AgSc2 in I4/mmm, No. 139; r2SCAN meta-GGA; real relative permittivity (n² − k²) at 633 nm: -0.62; ε_2 at 633 nm: 16